Computed values

We ran r2SCAN on a Ga atom (bonded to 4 O; 2.80 Å from the defect) at interstitial H (charge +1; as a hydroxyl; nearest metals Ga at 2.4 Å, In at 2.6 Å, Ga at 2.8 Å, Ga at 2.9 Å and Zn at 3.0 Å) in amorphous InGaZnO4 (remark: such values missed their lab check; a learned potential made the glass; includes a lasting rearrangement of the glass) and found that its nuclear quadrupole coupling constant C_Q of ⁷¹Ga is 22.1 MHz and its ηQ is 0.28.